Calculated properties

| Compound | Case | Theory | Remark | Result |
|---|---|---|---|---|
| amorphous InGaZnO4 with a low mass density of 5.53 g cm⁻³ | O atom (neighbours Ga at 1.77 Å (which has 3 O), In at 2.18 Å (5 O), In at 2.21 Å (5 O); 2.66 Å from the defect) at an O vacancy (charge +2; the missing O was bonded to 1 In, 1 Ga and 2 Zn; nearest metals Ga at 2.4 Å, In at 2.5 Å, Zn at 2.5 Å, Zn at 2.8 Å and Ga at 3.2 Å), broadened by 1 eV, energy scale aligned to the experimental peak of ZnO | LAK with a full core hole on r²SCAN geometries | such values missed their lab check; a learned potential made the glass | onset of the O K-edge absorption (where the cross-section reaches 0.25 Mb) 530.83 eV; centroid of the O K-edge absorption (over 528 to 548 eV) 538.21 eV; peak energy of the O K-edge absorption (1st of 4 peaks) 532.2 eV; peak energy of the O K-edge absorption (2nd of 4 peaks) 538.1 eV; peak energy of the O K-edge absorption (3rd of 4 peaks) 540.7 eV; peak energy of the O K-edge absorption (4th of 4 peaks) 545.5 eV |
| tetragonal rutile stannic oxide | Ga_Sn-Vac_O, charge +2, spin 1/2, about Cs symmetry, nucleus: Sn with 6 O at 2.02 to 2.21 Å, 2.21 Å from the atom with the most spin | PBEsol on HSE06 geometries | the isotropic part lacks core polarization | isotropic ¹¹⁹Sn hyperfine coupling a 124 MHz; axial ¹¹⁹Sn hyperfine coupling b (A∥ = a + 2b) 3.19 MHz |